Simulation summary

| compound | space group | theory | ħω_ph at 50% of cumulative ρ(77 K) [meV] |
|---|---|---|---|
| Y4PdGa12 | Im-3m, #229 | r²SCAN | 14 |
| La3Mg3Pt2Cu | P-62m, #189 | r²SCAN | 9.1 |